Computed values

r2SCAN+rVV10 gives a wurtzite Al<sub>0.86</sub>B<sub>0.14</sub>N(0001) capacitor with Mo-terminated MoN(0001) electrodes under short-circuit boundary conditions (8 cation planes thick, ordered alloy with zigzag chains of the rarer cation, NiAs-type MoN strained to fit the film, single domain, planes counted from the interface that the polarization points away from) (remark: not checked against measurements; the electrode is strained by up to 6.4%; an interface reacted) an out-of-plane polar cation–anion displacement δ<sub>z</sub> in cation plane 7 of 0.56 Å and an out-of-plane polar cation–anion displacement δ<sub>z</sub> in cation plane 8 of 0.53 Å.

RPBE//rev-vdW-DF2 gives the decomposition of surface-bound SiH<sub>2</sub>Cl<sub>2</sub> to surface-bound SiH<sub>2</sub>Cl and Cl on Si-terminated TaSi<sub>2</sub>(10-12) bearing an Cl precoverage of 9.2 per nm² (1.53 nm² cell) (remark: not checked against measurements; the surface itself rearranges; the layer rearranges into a lower form than its reference; it may split as it lands; the layer rearranges into a higher form than its reference, and a lower one may exist; an adsorbed state may be short-lived; the layer has a lower arrangement that the search missed; may include a further rebuilding of the surface; the layer is metastable) a ΔE of reaction with adsorbates at infinite separation of 2.59 eV.

rev-vdW-DF2 gives adsorbed PF on Al-terminated NiAl(100) (remark: some starts fell apart, so it may be short-lived) a minimum adsorbate–surface P–Al distance of 2.48 Å and a F-P bond length of the adsorbed species of 1.65 Å.

LAK on r2SCAN geometries gives In2O3 (Ia-3) with Tl on 1.56% of the In sites (4.8×10²⁰ cm⁻³) (periodic array of neutral dopants, site beside 6 O, at the undoped r2SCAN lattice, site symmetry 2, no spin-orbit coupling) (remark: the same calculation in HSE06 missed its lab check; another form is close in energy, and other methods may prefer it; other states lie between the host-like edges) a theoretical change in E<sub>g</sub> with doping (host-like valence edge to host-like conduction edge) of -0.043 eV.